DFT results

According to PET-OMat-S+D3(BJ) (machine-learned potential), BiSbI6 (space group R3) has an atomic volume of 41.2 Å³/atom. According to vdW-DF-cx, the H<sub>i</sub><sup>0</sup> defect in ordered MoS<sub>1.25</sub>Se<sub>0.75</sub> (space group No. 6) (vs. pure elements, 24 atoms/cell) (remark: doubtful: it includes the strain energy of another functional's geometry) has an E<sub>form</sub> of 1.27 eV. At the LAK level, the Sn<sub>i</sub><sup>0</sup> defect in ordered Sn<sub>0.0625</sub>Ge<sub>0.9375</sub> (space group No. 156) (48-atom host supercell, Sn-rich regime) (remark: doubtful: it includes the strain energy of another functional's geometry) shows an E<sub>form</sub> of 4.82 eV. At the LDA level, a (100) slab of ordered PtGe<sub>0.5</sub>Si<sub>0.5</sub> (~7 Å thick, indexed on the ordered crystal's axes, outermost Ge replaced by Pb) shows an average nearest-neighbor distance of 2.424 Å, a thickness between the outermost atoms of 6.657 Å and a nearest-neighbour separation between a substitutional atom and the host film of 2.796 Å. At the SevenNet-l3i5 (machine-learned potential) level, Na2BaCdSb2 (space group Pmc21) shows a formation energy from the elements of -0.64 eV atom⁻¹. At the GGA-PBEsol level, ordered MgCrPBr<sub>0.75</sub>Cl<sub>0.25</sub> (space group No. 44) shows an average distance from Cl to its 4 nearest neighbors of 2.560 Å. At the HSE06@PBE level, the (11-20) facet of Sr<sub>2</sub>CaF<sub>6</sub> (space group No. 164) (5.9 Å thick film) shows a computed minimum direct band gap of 7.283 eV. At the PET-MAD-S 1.6 (machine-learned potential) level, Ti<sub>3</sub>CN<sub>2</sub> (space group No. 164) shows an incompressibility of 252 GPa. According to GGA-PBE, the (001) surface of WGeSi (space group Cmcm) (9.3 Å film) has an average nearest-neighbor distance of 2.559 Å, a z<sub>max</sub> − z<sub>min</sub> of the slab's atomic positions of 7.600 Å and a minimum nearest-neighbour distance of 2.528 Å. At the r²SCAN level, the V<sub>Al</sub><sup>0</sup> defect in YPdAl (space group No. 157) (supercell of 27 atoms) shows a D(E) averaged from about 0.4 eV below to about 0.4 eV above E<sub>F</sub> of 0.621 states/eV per atom. According to r2SCAN+rVV10, the (0 0 1) facet of Zr<sub>2</sub>TiN<sub>3</sub> (space group No. 139) (13.5 Å thick film) has a work function Φ of 2.13 eV. According to GGA-PBE, the (0001) facet of Pd<sub>3</sub>Zn (space group No. 194) (9.0 Å thick film) has a surface formation energy of 1.23 J/m^2. At the r²SCAN level, Co<sub>4</sub>Cu<sub>3</sub>Al<sub>7</sub> (space group No. 156) shows a D(E) averaged from about 0.4 eV below to about 0.4 eV above E<sub>F</sub> of 0.433 states/eV per atom, a spin polarization P close to the Fermi level of -28.19 % and a maximum spin magnetic moment on a single atom of 1.532 Bohr magnetons. At the LDA level, the Ta<sub>Nb</sub><sup>0</sup> defect (site 1 of 2) in Ti<sub>4</sub>TaNb<sub>2</sub>Al<sub>9</sub> (space group No. 47) (supercell of 32 atoms) shows a mean outward relaxation of the nearest neighbours around the defect of -0.004 Å and a max. displacement of host atoms of 0.011 Å. According to PET-OMat-S+D3(BJ) (machine-learned potential), InGaSe2 (space group P3m1) has an atomic volume of 26.8 Å³/atom. According to r2SCAN+rVV10, an ultrathin sheet of 2H-tin disulfide (2-layer slab) has a valence band maximum below the vacuum level of 7.05 eV. Experimentally, SnS2 (P-3m1) has an ionisation energy of 6.44 eV (single crystal, 300 K, slight surface contamination, possible band bending, XPS).